DFT results

entrance-channel complex of the gas-phase Hf(CH3O)2(CH3)2 + Al(CH3)3 → Hf(CH3O)(CH3)3 + Al(CH3O)(CH3)2 exchange reaction, 2S+1 = 1 / ωB97X-D3(BJ) / C-Al MBO (additional reactant–reactant bond) 0.76 / q_Hirshfeld (first reactant fragment) -0.02 e